DFT results

Compound  Symmetry  Case  Theory  Remark  Result
nitrided SiO2 on Si0.75Ge0.25(110) strained to Si  -  Ge atom (bonded to 3 Si at 2.38 to 2.40 Å and 1 Ge at 2.44 Å; 6.6 Å into the Si0.75Ge0.25 from the interface) in a stack  DFT-HSE06  one small model of the interface  ground-state Ge partial charge from intrinsic atomic orbitals -0.06 e
an extra F atom in amorphous Ti37Al27C36  -  mean over cells, without zero-point energy  RPBE on rescaled r²SCAN geometries  not checked against measurements; a cell of the glass isn't fully settled; for H in metallic glasses such barriers are mostly above the measured ones; a learned potential made the glass  per-atom permeation barrier relative to gaseous F2 -1.97 eV
Ti-site co-substituted SrTiO3 perovskite (1 Zn + 2 Nb, 8-f.u. cell)  -  lowest-energy configuration found, zero stress, space group P1  DD-PBE0 on r²SCAN+rVV10 geometries  not checked against measurements; functionals give different space groups  computed energy band gap 3.05 eV
Si32P4O74 supercell representing PSG with Si/P = 8  -  reaction Si-O + NH3 → Si-NH2 + H-O of one molecule with one Si-O bond, one 1.6 Å bond taken as typical, in a 161° Si–O–Si linkage with 4 O on the attacked Si and 2 Si on the leaving-group O, reactant state with the molecule nearby  r²SCAN+rVV10  the glass is a bond-switching model  Bader charge on the attacked Si atom 3.27 e; Bader charge on the leaving O atom -1.63 e; AIM charge on the nitrogen atom from the reactant molecule -1.19 e; QTAIM charge of the transferred H atom 0.40 e
bare Co(0001) slab  -  Pt atom (in C7H10Pt; bonded to 3 C, and to 3 Co of the surface) of reacted Pt(MeCp)Me3 (split into C7H10Pt (on Co) and 2 × CH3 (on Co)), θ = 1.19 nm⁻²  RPBE ΔSCF on r²SCAN+rVV10 geometries  not checked against measurements; other products may be lower; less sure for a transition metal in a compound  core-level Pt 4f7/2 binding-energy shift (relative to Pt bonded to 8 C in gaseous Pt(MeCp)Me3, after adding the adsorbate-free surface's work function) -2.61 eV
amorphous oxide of In and Zn in the atomic ratio 1:5  -  Zn atom (bonded to 4 O; to 5 O without the defect; 2.41 Å from the defect) at an O vacancy (charge +2; the missing O was bonded to 4 Zn; nearest metals Zn at 2.0 Å, Zn at 2.4 Å, Zn at 2.4 Å, Zn at 2.5 Å and Zn at 3.2 Å)  LAK on r²SCAN geometries  such values missed their lab check; a learned potential made the glass; includes a lasting rearrangement of the glass  nuclear quadrupole coupling constant C_Q of ⁶⁷Zn 23.0 MHz
bare Mo(110)  -  reaction SiMe(NMe2)3 → SiMe(NMe2)2* + NMe2* (SiMe(NMe2)3 = tris(dimethylamino)(methyl)silane), 1.12 nm² cell  rev-vdW-DF2//r²SCAN+rVV10  not checked against measurements  annealed-surface reaction energy, separated reactants to adsorbed products -3.18 eV
α-quartz SiO2  P3_221, no. 154  B interstitial (B_{i}), q = +3, point group C2  HSE06 at r²SCAN's lattice  -  mean B–O distance (defect B to 4 O neighbours) 1.506 Å
B2 RhAl  Pm-3m  -  LAK  not checked against measurements  areal ballistic conductance for transport normal to the (001) plane 0.453 ×10¹⁵ S/m²; areal ballistic conductance for transport normal to the (110) plane 0.399 ×10¹⁵ S/m²; areal ballistic conductance for transport normal to the (111) plane 0.405 ×10¹⁵ S/m²; orientation-averaged ballistic conductance per unit area 0.418 ×10¹⁵ S/m²
N-doped amorphous In-Ga-O (one N_O, In:Ga = 2:1)  -  q = -1, nitride configuration, d(N–Ga) = 1.85 Å, d(N–In) = 2.12, 2.22, 2.32 Å  DFT-r2SCAN  a learned potential made the glass  highest harmonic wavenumber of the defect with the host atoms frozen 724 cm-1; Bader charge of that N -1.54 e
a-In–Ga–Zn–O with cation ratio In:Ga:Zn = 2:2:1  -  O atom (bonded to 2 In and 1 Ga; 2.78 Å from the defect) at interstitial H (charge -1; as H on metal; nearest metals Ga at 1.6 Å, Ga at 2.4 Å, Zn at 2.5 Å, Zn at 3.0 Å and In at 3.5 Å)  LAK on r²SCAN geometries  such values missed their lab check; a learned potential made the glass; usually not the lowest form at this charge; includes a lasting rearrangement of the glass  C_Q(¹⁷O) 5.11 MHz
L12 Al3Sc Σ5 (210)[001] STGB containing W substituted for Al  -  solute concentration per unit boundary area: 2.68 nm⁻²  r²SCAN + Landauer transport  this method missed its lab check on pure metals' clean boundaries; may not be converged  added area-specific resistance vs. the undoped boundary 1.32 fΩ m²; specific resistance 2.85 fΩ m²; mean reflection coefficient for electrons 62.2 %; area-normalised Landauer conductance, G/A 0.2179 ×10¹⁵ S/m²
Ga-doped tetragonal (P42/nmc) ZrO2 with Ga on 6.25% of cation sites and compensating vacancies on 1.56% of O sites  -  ε_xx = ε_yy = -2% referred to the polar phase's (111) plane, this phase's own lowest-energy orientation, one SQS realization, Zr30Ga2O63  r²SCAN+rVV10  not checked against measurements  pseudocubic short-axis length 5.057 Å; length of the middle pseudocubic axis 5.066 Å; max(a_pc, b_pc, c_pc) 5.209 Å
gas-phase dissociation InMe2I → InMeI + CH3  -  -  PBE0-D3(BJ)//ωB97X-D3(BJ)  not checked against measurements  0 K bond dissociation energy 2.52 eV
Co-for-Ni substitution at the (110) twin boundary of MnP-structure NiSi  -  solute concentration per unit boundary area: 1.47 nm⁻²  DFT-r2SCAN  not checked against measurements; the solute's site lies off the boundary plane  segregation energy from the same sort of site in bulk NiSi (negative if bound) at the most stable site -0.01 eV
SiBr2Cl2 adsorbed on Si-terminated C49-TiSi2(021) (axes a < c < b)  -  -  rev-vdW-DF2  this method missed its lab check  E_ads (negative if bound) -0.41 eV; ΔE_f [HCl(g)/SiH4(g)/HBr(g)/H2(g) reference] -3.47 eV